Calculated properties

orthorhombic MgNi5(100) surface [No. 65], 10.7 Å film by HSE06 (remark: doubtful: the run may have ended in a false, metastable or unconverged electronic or spin state) -> work function Φ 4.0 eV
orthorhombic Cu2Zn3(100) surface [No. 43], 6.5 Å film by optB88-vdW (remark: doubtful: the cells may differ in a second way, such as a distortion that only some of them made, so their differences needn't come from the stated change) -> surface energy per unit area 1.3 J/m²
tetragonal TaAsO5(100) surface [No. 85], 16.6 Å film by HSE06 -> EA 4.6 eV
monoclinic MgAg2GeSe4 [No. 5] by r2SCAN-L -> median ħω of optical transitions 4.535 eV